Computed values

Al-substituted 3C-SiC (F-43m) at a doping level of 1.5×10²¹ atoms/cm³ (3.12% of Si lattice positions), periodically repeated neutral dopants, lattice constants fixed at the undoped r2SCAN values, no SOC / DFT-r2SCAN (remark: not checked against measurements) / Fermi level position below the valence band maximum of the undoped host at the same hole concentration with a jellium background: 0.158 eV